Simulation summary

[ωB97X-D3(BJ)] gaseous Ph, name: phenyl radical: net Hirshfeld charge on the carbon atom carrying no hydrogen atoms = -0.03 e, minimum Hirshfeld charge on a single CH group = 0.00 e, Hirshfeld charge of the most positive CH group = 0.01 e, Hirshfeld spin population ρ_s of the C center without bonds to H = 0.78, lowest CH group spin population (Hirshfeld) = -0.02, highest Hirshfeld spin population on one CH group = 0.07